Compound  Space group  System  Theory  Result
YbZn2P2  P-3m1, No. 164  -  r²SCAN  K0 79 GPa
Sr2LaFe3O9  P-3m1, No. 164  under biaxial strain of -1% in the (0001) plane  SevenNet-l3i5 (machine-learned potential)  E(ε) − E(0) 1.600 meV atom⁻¹; direction-averaged in-plane stress σip (positive for tension) -2.164 GPa
Zr3WN6  Cmc21, No. 36  -  HSE  calculated lowest direct band-gap energy E_dir 2.939 eV
Mn2Pt3Au3  Pmmm, No. 47  -  GGA-PBEsol  K0 202 GPa